First-principles data

Task: estimate the r²SCAN result for As1 O1 Sm1 Zn1 (space group P4/nmm) (remark: 4f moments left out).
Answer: net magnetization 0.00 μB per atom

Task: estimate the r²SCAN result for Ag2 Br2 Cu1 Se1 (space group Imm2).
Answer: D_calc 5.61 g/cm^3, signed distance to the hull of all other phases (positive above) 88 meV/atom, cohesive energy (E_coh) 2.75 eV/atom and N(EF) 0.61 per eV per atom